Computed values

When a neutral Au vacancy (12-fold site) in Au4Ag3Al (P4/mmm) (32-atom cell, from the pure elements) is calculated with DFT-PBEsol, the defect formation enthalpy ΔH$_{f}$ is 0.97 eV.
When a neutral missing selenium atom (v$_\text{Se}$) in rhombohedral Sn$_{2}$SSe (R3m, no. 160) (supercell size: 28 atoms, reference: pure elements) is calculated with rVV10 (remark: doubtful: it relaxed to a cell whose proportions differ from the given one's by over 8%), the defect formation enthalpy ΔH$_{f}$ is 1.91 eV.
When a neutral Ga-on-In antisite (site 1 of 4) in In4GaBAs6 (P1) (36-atom cell, from the pure elements) is calculated with DFT-r2SCAN, the defect formation enthalpy ΔH$_{f}$ is -0.31 eV.
We ran MACE-MPA-0 (machine-learned potential) on a neutral missing iron atom (v$_\text{Fe}$) in tetragonal BaLa$_{2}$FeS$_{5}$ (I4/mcm, no. 140) (supercell size: 36 atoms, reference: pure elements) and found that its defect formation enthalpy ΔH$_{f}$ is 0.80 eV.
We ran PET-OMat-S (machine-learned potential) on a neutral missing bromine atom (v$_\text{Br}$) in trigonal KNaTeBr$_{6}$ (P312, no. 149) (supercell size: 27 atoms, reference: pure elements) and found that its defect formation enthalpy ΔH$_{f}$ is 1.52 eV.
We ran DFT-r2SCAN on a neutral B vacancy (10-fold site) in Mn6B2Si (Immm) (36-atom cell, from the pure elements) (remark: doubtful: the cells may be in different spin or electronic states, so their differences needn't come from the stated change) and found that its defect formation enthalpy ΔH$_{f}$ is -2.27 eV.
When neutral antisite bismuth on the antimony sublattice (Bi$_\text{Sb}$) (site 2 of 4) in trigonal Bi$_{2}$Sb$_{4}$SeTe$_{8}$ (P3m1, no. 156) (supercell size: 45 atoms, reference: pure elements) is calculated with rVV10, the defect formation enthalpy ΔH$_{f}$ is -0.34 eV.
We ran DFT-PBEsol on a neutral O interstitial in Ga3N2P (R3) (24-atom cell, from the pure elements) and found that its defect formation enthalpy ΔH$_{f}$ is -0.70 eV.
When a neutral missing germanium atom (v$_\text{Ge}$) (site 4 of 11) in monoclinic SnGe$_{11}$ (Pm, no. 6) (24-site supercell, μ_Sn at the Sn-rich limit) is calculated with PET-OMAD-S (machine-learned potential) (remark: doubtful: a label or description may not fit the structure that was computed), the defect formation enthalpy ΔH$_{f}$ is 1.41 eV.
When neutral antisite antimony on the phosphorus sublattice (Sb$_\text{P}$) (site 2 of 3) in orthorhombic In$_{7}$P$_{3}$As$_{3}$Sb (Imm2, no. 44) (supercell size: 28 atoms, reference: pure elements) is calculated with DFT-r2SCAN, the defect formation enthalpy ΔH$_{f}$ is 0.45 eV.
We ran DFT-HSE06 on a neutral missing iron atom (v$_\text{Fe}$) in rhombohedral FeCo$_{3}$Si$_{4}$ (R3, no. 146) (supercell size: 32 atoms, reference: pure elements) (remark: doubtful: it includes the strain energy of another functional's geometry) and found that its defect formation enthalpy ΔH$_{f}$ is 0.79 eV.
We ran DFT-HSE06 on a neutral missing strontium atom (v$_\text{Sr}$) in monoclinic SrYPt$_{2}$Ga$_{2}$ (C2/m, no. 12) (supercell size: 24 atoms, reference: pure elements) (remark: doubtful: it includes the strain energy of another functional's geometry) and found that its defect formation enthalpy ΔH$_{f}$ is 3.31 eV.